{"compound": "amorphous Al0.8Sc0.2O0.91N0.39 deposited on GaN", "method": "r²SCAN with hybrid band edges", "remark": "a learned potential made the glass; this method failed a lab check: barrier for electrons", "electron barrier [eV]": 1.61}
{"compound": "YOBr/SbI3 van der Waals heterostructure", "method": "HSE06 with r²SCAN's spin-orbit shift", "calculated lower sheet's gap [eV]": 2.42, "calculated upper sheet's gap [eV]": 5.89}
{"compound": "GaSb/In0.5625Al0.4375As0.6875Sb0.3125 on GaSb(001)", "method": "HSE06+SOC", "electron barrier from the first layer into the second [eV]": -0.250, "hole barrier from the first layer into the second [eV]": 0.507, "calculated first layer's gap [eV]": 0.589, "calculated second layer's gap [eV]": 0.846}
{"compound": "hexagonal Re (0001) on top of SnSe (100) (Pnma)", "method": "r²SCAN+rVV10 with HSE06 band edges", "remark": "this method failed a lab check: a barrier's change between two metals on one substrate", "electron barrier [eV]": 0.584, "hole barrier [eV]": 0.399}
{"compound": "monoclinic NdS2 (100) on top of cubic GaAs (100)", "method": "r²SCAN+rVV10 with HSE06 band edges", "remark": "4f levels left out", "valence offset (film less substrate) [eV]": -1.11, "conduction offset (film less substrate) [eV]": -1.40}
{"compound": "junction between InxGa1−xAs (x = 0.875) and InxAl1−xAs (x = 0.75) on a (001) In0.75Al0.25As substrate", "method": "HSE06+SOC", "electron barrier from the first layer into the second [eV]": 0.330, "hole barrier from the first layer into the second [eV]": 0.168, "calculated first layer's gap [eV]": 0.353, "calculated second layer's gap [eV]": 0.851}
{"compound": "P-3m1 CaMg2Sb2(0001) on R3m BaTiO3(11-20)", "method": "r²SCAN+rVV10 with HSE06 band edges", "valence offset (film less substrate) [eV]": 3.72, "conduction offset (film less substrate) [eV]": 1.22}
{"compound": "Mg2ZnO3", "space_group": "Immm", "system": "(001) surface", "method": "r2SCAN", "surface energy [J/m²]": 1.01}
{"compound": "Mg3Ga2Se6", "space_group": "R3, no. 146", "method": "HSE06 with spin-orbit coupling where it matters, over all directions", "mean electron mass [electron masses]": 0.27}
{"compound": "ZrCuGe2", "space_group": "P4/nmm, no. 129", "method": "r2SCAN", "energy of formation [eV per atom]": -0.51}
{"compound": "monoclinic Nb2Se3 (10-1) deposited on rock-salt TbN (100)", "method": "r²SCAN+rVV10", "shortest distance across [Å]": 2.91, "interface dipole [eV]": 1.28}
{"compound": "rhombohedral Ni3C (01-12) deposited on tetragonal TeO2 (101)", "method": "r²SCAN+rVV10", "remark": "this method failed a lab check: work of separation", "work of separation [J/m²]": 1.70}
{"compound": "rock-salt InTe (111) deposited on bcc K (110)", "method": "r²SCAN+rVV10", "work of separation [J/m²]": 1.03, "shortest distance across [Å]": 3.22, "contact potential [eV]": 2.55}
{"compound": "cubic Cu3Au (100) deposited on fcc Au (100), coincidence cell 3", "method": "r²SCAN+rVV10", "work of separation [J/m²]": 3.17, "shortest distance across [Å]": 2.54, "contact potential [eV]": -0.638}
{"compound": "junction between KTaxSb1−xO3 (x = 0.75) and KNbO3 on a (001) CaZrO3 substrate", "method": "a dielectric-dependent hybrid+SOC", "remark": "this method failed a lab check: barrier for electrons", "electron barrier from the first layer into the second [eV]": -0.855}
{"compound": "B2 TiRe (100) deposited on cubic TaN (100)", "method": "r²SCAN+rVV10", "work of separation [J/m²]": 6.80, "shortest distance across [Å]": 2.14, "contact potential [eV]": 1.18}